Calculated properties

Crystal & Symmetry & Case & Method & Remark & Result \\
\hline
RhCo$_2$Nb$_3$ & Cm, #8 & at 12 GPa & LDA (VWN) & - & density of electronic states g(E) within roughly 0.4 eV on either side of the Fermi level 1.029 states/eV per atom \\
WAs2 & C2/m & +2.4% biaxial strain in the (100) plane & TM & - & density of electronic states g(E) within roughly 0.2 eV on either side of the Fermi level 0.372 states/eV per atom \\
PtCu5 & P2/m & - & vdW-DF2 & - & average volume per atom 14 Å³ per atom \\
Mn2Fe3Pt5 & P4/mmm & - & WC & not the ground state & density of electronic states g(E) within roughly 0.2 eV on either side of the Fermi level 0.778 states/eV per atom; spin polarisation of the electronic states near the Fermi level -18.59 %; max. atomic spin moment m$_s$ 3.498 μ_B \\
full-Heusler Ru$_2$TiSi & - & -0.5% uniaxial deformation along [110] & HSE06 & - & computed smallest direct gap 1.210 eV \\
MnZnNa$_2$Cl$_6$ & R3, #146 & - & PET-OMat-S (machine-learned potential) & - & lowest zone-center optical phonon frequency (negative if imaginary) 67.11 cm^-1 \\
LuKO$_2$ & P6$_3$/mmc, #194 & - & PBEsol0 & - & computed E$_g$ 5.9 eV \\
CoIr$_3$ & I4/mmm, #139 & - & PBEsol & - & density of electronic states g(E) within roughly 0.2 eV on either side of the Fermi level 1.212 states/eV per atom; mean magnitude of the group velocity on the Fermi surface 4.246 10⁵ m/s; spin polarisation of the electronic states near the Fermi level 2.21 %; max. atomic spin moment m$_s$ 0.993 μ_B; orbital moment of the most magnetic element 0.006 μ_B \\